Formula	Symmetry	System	Functional	Remark	Result
cubic GaP	-	V_Ga-Hᵢ, charge 0, C3v symmetry, atom: the defect's H, with 1 P as neighbours	r²SCAN	a nearby empty level may soften the modes too much	on-site force constant along the stiffest axis (all other atoms fixed) 20.5 eV/Å²; on-site IFC (intermediate axis, other atoms fixed) 1.37 eV/Å²; smallest eigenvalue of the on-site force-constant matrix with all other atoms held fixed 1.36 eV/Å²
Zn single atom on free-standing 1L h-BN with a 5-7-7-5 Stone-Wales defect	-	at the first-order saddle point of the penetration path	r2SCAN+rVV10	the atom heals the defect	Δz from the sheet mid-plane (positive upward) 1.34 Å; Bader charge of Zn 1.01 e; Hirshfeld spin population of Zn, N↑ − N↓ 0.00 μB; net magnetic moment (spin) 0 μB; shortest zinc–nitrogen distance 1.83 Å; shortest zinc–boron distance 2.07 Å
Si₃₀B₈O₇₂ model of borosilicate glass with four B for every 15 Si	-	reaction Si-O + H2O → Si-OH + H-O of one molecule with one Si-O bond, attack on Si bonded to 4 O, cleaving one typical 1.62 Å bond to O that bridges 2 Si at 136°	transition-state theory on r2SCAN+rVV10	not checked against measurements; the glass is a bond-switching model; the highest of 2 saddles; rough, as the saddle's unstable mode wasn't resolved; no tunnelling or back reaction	common logarithm of the preexponential factor A in s⁻¹ (T = 900 °C, zero-point contribution included) 12.3
diamond cubic Si	Fd3̄m	N_Si-Oᵢ, charge +1, atom: Si with 1 O at 1.61 Å, 1 N at 1.93 Å and 2 Si at 2.40 Å, 1.6 Å from the defect	HSE06 ΔSCF on r2SCAN geometries	such values missed their lab check; one k-point can split like atoms by about 0.3 eV; the frozen core may make Si's shifts 10 to 20% too large	ΔEB(Si 2p) relative to the perfect crystal 2.08 eV
CF₂C(O)O(ads) → CFC(O)O(ads) + F(ads) on the Ru(0001) surface	-	-	RPBE//rev-vdW-DF2	not checked against measurements	energy change of the surface reaction, each species adsorbed on its own -0.30 eV
decomposition of surface-bound Al(CH₃)F₂ to surface-bound AlF₂ and CH₃ on aluminum-terminated RuAl(100)	-	-	RPBE//rev-vdW-DF2	this method puts whole depositions too far uphill	energy change of the surface reaction, each species adsorbed on its own 0.82 eV
gas-phase reaction MoCl₄(NH₂)⁻ → MoCl₄⁻ + NH₂	-	-	ωB97M-V//ωB97X-D3(BJ)	not checked against measurements	dissociation energy at 0 K 3.05 eV
pseudomorphic Rh/Mo(110)	-	3-layer film	r2SCAN+rVV10	-	work function 4.89 eV; min. distance, first deposited layer to substrate molybdenum atoms 2.63 Å; first-layer Bader charge per atom -0.32 e; magnitude of the topmost atomic layer's Hirshfeld magnetic moment per atom (spin only) 1.22 μB; surface-layer d-band centre with respect to the Fermi level -1.79 eV
β-Si₃N₄(0001) terminated with 6.0 NH₂/nm² and 6.0 NH/nm²	-	etch step (*N)2SiF2 + F2(g) → (*N)SiF3 + *NF (F2 breaking the Si-N back bond; once the site has reacted with 1 HF; the site also has a dative bond to *NH2), 1.50 nm² surface cell	HSE06-D3(BJ)//r2SCAN+rVV10	not checked against measurements	energy change from the separated reactants to the product -2.94 eV
[Ru(H₂O)₆]³⁺(aq) + C₆H₅O⁻(aq) ⇌ [Ru(C₆H₅O)(H₂O)₅]²⁺(aq) + H₂O	-	ligand, in any protonation state: phenolate	ωB97M-V/SMD//B3LYP-D4 with 12 explicit outer waters	this method missed its lab check; the method's mean absolute error on like measurements is 1.8 log units	log stability constant (log₁₀ K) at 25 °C 10.6; standard reaction free energy ΔG° at 25 °C -60.4 kJ mol⁻¹
gas-phase reaction SiMe3(NEt2) → SiHMe3 + EtN=CHMe	-	-	r2SCAN-D4//PBE0-D3(BJ)	not checked against measurements	ΔH‡_298K for a single step 316.2 kJ mol⁻¹
wurtzite AlN:Sc with 33.3% cation substitution and Sc columns running along the c axis	-	Al₃₂Sc₁₆N₄₈ supercell, zero stress, monodomain	r2SCAN+rVV10	-	clamped-ion piezoelectric stress constant e33 -0.49 C/m2; e33 (internal-strain contribution) 2.90 C/m2; frozen-ion elastic constant C33 367 GPa
a-C:H with 36 at.% H (modeled as C₉₆H₅₄)	-	one CO molecule, bottleneck of a single cell, C21 ring, center 1.32 Å from nearest unperturbed host atom, min. contact O–H 2.03 Å	r2SCAN on r2SCAN+rVV10 geometries	not checked against measurements; the glass is a bond-switching model; for the intact gas, which may also react with the glass	activation energy of permeability (peak of the lowest-barrier path across the glass, gas-phase reference) 1.46 eV; bottleneck energy of the easiest diffusion path through the glass, relative to the most stable site 1.58 eV
gas-phase reaction AsCl2(hmds) → AsCl2 + hmds	-	hmds: bis(trimethylsilyl)amido	a collision-limit estimate on ωB97M(2)//PBE0-D3(BJ)	not checked against measurements	log₁₀ of the upper-bound high-pressure-limit rate coefficient in s⁻¹ at 200 °C -14.5; log₁₀ of the upper-bound high-pressure-limit rate coefficient in s⁻¹ at 300 °C -8.3; log₁₀ of the upper-bound high-pressure-limit rate coefficient in s⁻¹ at 400 °C -4.0
Si–Si hydrolysis of Si(SiH₃)₂(OH)-SiH₃ (silicon cluster model, aqueous, H₃PO₄-assisted)	-	reactants plus 3 explicit H2O, etchant conc. 1 M, direct non-adduct route	ωB97M-V/SMD//B3LYP-D4	this method missed its lab check	electronic energy of the transition state relative to the separated reactants (Si-O forms, Si-Si breaks and 3 H transfers) 66.3 kJ/mol; E_elec(PC) rel. to isolated reactants -114.0 kJ mol⁻¹
BMe3 adsorbed on amorphous Al2O3 with 7.2 OH per nm²	-	adsorbed without dissociation, 0.90/nm²	r2SCAN+rVV10	not checked against measurements; one small patch, and a learned potential made the glass; the surface is metastable, as it has a lower form	E_ads (negative for stable adsorption) -0.99 eV